First-principles data

Formula  System  Method  Remark  Segregation energy from its most stable site in bulk Rh (negative if bound) (most stable site) [eV]
Cu at the Σ9 (114)[1-10] symmetric tilt grain boundary in fcc Rh  0.82 solute atoms per nm²  RPBE  the same calculation in r2SCAN missed its lab check  -0.22